Formula  Space group  Case  Functional  Result
orthorhombic SnGeSi₂O₈  Cmm2  -  HSE  computed widest band gap in the vicinity of the Fermi level 4.480 eV; computed gap between the highest occupied and lowest unoccupied levels 4.480 eV
trigonal Ga₂InSb₃  P3m1  neutral gallium-on-indium antisite defect, 24-atom supercell, referenced to the pure elements  MACE-MPA-0 (machine-learned potential)  formation energy E_f -0.14 eV
GeSe  -  nanosheet  HSE06@PBE  computed widest band gap in the vicinity of the Fermi level 1.313 eV; computed gap between the highest occupied and lowest unoccupied levels 1.313 eV
monoclinic MoW₂Ge₂Si₄  Cm  neutral interstitial nitrogen atom, 27-atom simulation cell  GGA-PBE  DOS within ~0.4 eV of E_F 0.210 states/eV per atom